{"formula": "LaTaN₂O", "sg": "Fmmm, #69", "case": "ε_biax = +1% in the (100) plane", "xc": "PBEsol", "total energy per atom referenced to zero strain [meV atom⁻¹]": 3.822, "average in-plane stress (tensile positive) [GPa]": 4.991}
{"formula": "HfSnPtSe₆", "sg": "R3, #146", "case": "under 1 GPa", "xc": "rev-vdW-DF2", "calculated lowest direct bandgap [eV]": 0.792}
{"formula": "beta1-Ni₃Si", "case": "strained +3.6% in shear between [110] and [001]", "xc": "HSE06", "calculated bandgap [eV]": 0.00, "expt.": "unstrained Ni3Si (Pm-3m): band gap = 0 eV (metallic, no gap)"}
{"formula": "MgPb₂Sn₂Se₅", "sg": "R3m, #160", "xc": "PBEsol", "calculated bandgap [eV]": 0.00}
{"formula": "B20-type MnGe", "xc": "PBEsol", "magnetic moment [μ_B/atom]": 0.93, "expt.": "saturation moment per atom = 0.95 μB (B20, in a saturating field, 5 K, approximate; field-induced technical saturation above about 13 T, helimagnet, magnetization curves)"}
{"formula": "C₁₂H₆N₂O₂S", "sg": "P2₁/c, #14", "case": "under 6 GPa", "xc": "r2SCAN+D3(BJ)", "remark": "doubtful: the cell isn't fully relaxed", "m_e* [m0]": 3.29}
{"formula": "Sc₂MoS", "sg": "R3̄m, #166", "xc": "SCAN", "magnetic moment [μ_B/atom]": 0.33}
{"formula": "LiGa₃As₂Se₂", "sg": "P4̄m2, #115", "xc": "PBEsol", "bulk modulus B_0 [GPa]": 50}
{"formula": "Ti3Co5Al2", "sg": "P4/mmm", "xc": "r2SCAN", "DOS near E_F (about ±0.2 eV) [states/eV per atom]": 0.354, "spin polarization ratio near the Fermi energy [%]": 80.37, "maximum site-projected spin moment [μ_B]": 1.308}
{"formula": "BaNiO₂", "sg": "P3₁21, #152", "xc": "SevenNet-0 (machine-learned potential)", "remark": "without LO-TO splitting", "top zone-centre optical mode [cm⁻¹]": 507}
{"formula": "Zr2IrRu3", "sg": "R-3m", "case": "-0.75% biaxial strain in the (0001) plane", "xc": "WC", "remark": "doubtful: the average over energy may be far from the value at the Fermi level itself, and can even change the other way", "DOS near E_F (about ±0.2 eV) [states/eV per atom]": 1.107}
{"formula": "Cu₃AsS₄", "sg": "P4̄3m, #215", "case": "ε_biax = -2% in the (111) plane", "xc": "r2SCAN", "DOS near E_F (about ±0.2 eV) [states/eV per atom]": 0.242, "total energy per atom referenced to zero strain [meV atom⁻¹]": 7.520, "average in-plane stress (tensile positive) [GPa]": -3.244}